First-principles data

| Compound | Symmetry | Functional | Result |
|---|---|---|---|
| Cu4Au4Al3 | No. 139 | DFT-r2SCAN | ħω_p 6.44 eV; r.m.s. Fermi speed 9.42 ×10⁵ m/s; bulk resistivity × electron mean free path 11.8 ×10⁻¹⁶ Ω m²; plasma frequency along the direction where it is lowest 4.29 eV; largest principal value of ωp 7.28 eV; resistivity scaling figure of merit ρλ for the best axis 9.35 ×10⁻¹⁶ Ω m² |
| ZnCr2(SeO3)4 | No. 7 | r²SCAN+U | magnetisation μ0M 0.27 T |
| Ag4Te3Se2 | No. 12 | r²SCAN+rVV10 | Vzz at the Se nucleus 29.9 ×10²¹ V/m²; η of the EFG at Se 0.04 |
| KNbO(P2O7) | No. 14 | DFT-HSE06 | computed Eg^dir 5.19 eV; computed band-gap energy (incl. SOC) 5.19 eV |